At the PBE0-D3(BJ) level, gaseous [Sb(OMe)3]2 shows a minimum Sb-O distance from the central atom to a ligand of 1.950 angstrom, a longest antimony-oxygen distance from centre to ligand of 2.504 angstrom, a central Sb atomic charge from intrinsic atomic orbitals of 1.46 e, a central-atom Sb charge from Bader charge analysis of 1.96 e and a M···M distance (M = central atom) of 3.774 angstrom.
At the ωB97X-D3(BJ) level, gaseous SbO(OH)2⁻ (singlet, anion of: dihydroxooxoantimony) shows a smallest antimony–oxygen internuclear separation (central atom to ligand) of 1.842 angstrom, a longest center-to-ligand Sb–O distance of 2.014 angstrom, a θ_min(O–Sb–O) of 97 degrees and a largest angle subtended at Sb by two O atoms of 98 degrees.